Task: estimate the r²SCAN result for trigonal Ag3CuAl2 in No. 156.
Answer: electronic DOS in a window of about ±0.2 eV centered on the Fermi energy 0.249 states/eV per atom, isotropically averaged Drude plasma energy 6.457 eV, basal-plane Drude plasma energy ħω_p 6.184 eV, Drude plasma energy ħω_p along the c axis 6.971 eV, direction-averaged ρλ 12.98 10⁻¹⁶ Ω m² and in-plane ρλ product 13.43 10⁻¹⁶ Ω m²

Task: estimate the r²SCAN+rVV10 result for trigonal Sc2CH2 in No. 164 ((0001) biaxial strain, ε = +0.5%).
Answer: electronic DOS in a window of about ±0.2 eV centered on the Fermi energy 0.118 states/eV per atom, strain energy Es 0.497 meV atom⁻¹ and mean in-plane normal stress in the tension-positive convention 1.464 GPa